Calculated properties

At the r2SCAN level, the N-N pair (N(S)–N(S)) in 2H-WS₂ (2H stacking, cell parameters taken from experiment, defect charge 0) (remark: such values missed their lab check, which had only other elements) shows a ΔE_B(W 4f) w.r.t. perfect bulk (initial-state approx., 1 atom, 1.3 Å from defect center) of 0.12 eV, an initial-state W 4f core-level shift (CLS) in binding energy vs. pristine bulk, mean over 2 atoms 2.6 Å from the defect centre of -0.07 eV, an initial-state S 2p core-level binding-energy shift relative to the perfect crystal (single atom 2.7 Å from the defect center, lower value of the 2 inequivalent sites at that distance) of -0.24 eV, an initial-state chemical shift of the sulfur 2p binding energy, referenced to the perfect lattice, for the atom with the higher value of 2 distinct kinds lying 2.7 Å from the centre of the defect of -0.09 eV, an initial-state S 2p core-level shift (CLS) in binding energy vs. pristine bulk, mean over 2 atoms 3.1 Å from the defect centre of -0.24 eV and an initial-state W 4f core-level shift (CLS) in binding energy vs. pristine bulk, mean over 2 atoms 3.3 Å from the defect centre of 0.03 eV.